triclinic BiScSe3 (#2); SevenNet-l3i5 (machine-learned potential); bulk elastic modulus 25 GPa
CrAs3Se6S2 (C2/m); r2SCAN+rVV10; magnetization M 0.16 μB/atom
Cr3Ni2 (P4/mmm); PBEsol (remark: doubtful); stiffness matrix element C44 121.7 GPa; Poisson's ratio (Voigt–Reuss–Hill average) 0.342; polycrystalline longitudinal sound velocity 5.853 km s⁻¹; transverse wave speed cT in a polycrystalline solid 2.868 km s⁻¹; θD^el 426.8 K
SnBi4S7 (Cm); GLLB-SC; electron effective mass 0.31 m₀
matlockite-type gadolinium oxide chloride, -1.5% uniaxial deformation along [001]; HSE06+BSE (remark: doubtful); Eb (lowest direct exciton) 0.875 eV; lowest bright exciton energy 5.289 eV; refractive index at 589 nm including excitonic effects 2.029
Pd6Si (P4/mmm); LDA; density of electronic states g(E) within roughly 0.2 eV on either side of the Fermi level 0.596 states/eV per atom
rock-salt burnt lime (#225), +2.4% uniaxial deformation along [110]; PBEsol; energy relative to the unstrained structure 4.466 meV per atom; uniaxial tensile stress (negative in compression) 4.403 GPa
cubic aluminium nitride (#216); G0W0+BSE; refractive index at 589 nm including excitonic effects 2.189 [experiment: AlN (phase not stated): refractive index = 2.2 (visible light)]